formula	space group	system	theory	remark	result	experiment
NbPtTe4	No. 10	-	DFT-PBEsol	-	density of states within about 0.2 eV of the Fermi level 0.640 states/eV per atom	-
In3Ga4N4As3	No. 160	-	SevenNet-l3i5 (machine-learned potential)	-	shear modulus (Hill average) 28.87 GPa; Young's modulus (Hill average) 77.67 GPa; elastic constant C11 117.6 GPa; elastic constant C12 63.75 GPa; elastic constant C13 58.06 GPa; elastic constant C33 164.7 GPa	-
Co4Pd3	No. 12	non-spin-polarized	DFT-PBEsol	-	volume 12.0 Å³ per atom	-
Cr2GaC MAX phase	P63/mmc	-3% biaxial strain in the (0001) plane, other dimensions held	optPBE-vdW	-	calculated band gap 0.00 eV	unstrained Cr2GaC (Cr2AlC type, P63/mmc): band gap = 0 eV (a metal, no gap)
VSn2S4Se2	Cm	spins alternating (010) planes	HSE06+D3(BJ)	-	net moment 0.00 μB per atom	-
Hf2CoMg	No. 216	-	BEEF-vdW	-	lowest optical phonon at the zone centre (negative if imaginary) 70.15 cm⁻¹	-
Cu4RuAl5	P4/mmm	-	DFT-r2SCAN	-	energy of formation -0.35 eV per atom	-
Hg2SeTe	No. 121	-	DFT-r2SCAN	-	volume 32.5 Å³ per atom	-
Co5Ni4	No. 139	-	BEEF-vdW	doubtful: it includes the strain energy of another functional's geometry	energy of formation 0.02 eV per atom	-
La3CP	No. 63	-	optB88-vdW	doubtful: it includes the strain energy of another functional's geometry	energy of formation -0.71 eV per atom	-
NaLi2AcP2	No. 164	-	WC	-	onset of strong absorption (10 per μm) 1.436 eV; reflectance at 589 nm 37.51 %; refractive index at 589 nm 3.661; extinction coefficient at 589 nm 1.307; refractive index at 193 nm 1.054; extinction coefficient at 193 nm 2.258	-
copper aluminate spinel	-	at 3 GPa	DFT-PBEsol	-	density of states within about 0.4 eV of the Fermi level 0.483 states/eV per atom; spin polarisation near the Fermi level -68.97 %; largest spin moment on one atom 0.637 μB	-